DFT results

Formula & Space group & System & Theory & Remark & Result \\
\hline
SrGeN2 & P21/c & neutral Sr vacancy, 32-atom cell & HSE06 & - & calculated width of the largest electronic gap close to E_F 2.065 eV; calculated occupied-unoccupied gap 1.316 eV; total magnetic moment per cell 2 Bohr magnetons; highest spin moment of any atom 0.663 Bohr magnetons \\
MoWSnS6 & - & neutral missing S atom (next to 1 Mo and 2 Sn) in a sheet, pure-element reservoirs, 27-atom supercell & vdW-DF2 & doubtful: it includes the strain energy of another functional's geometry & E_f 1.2 eV \\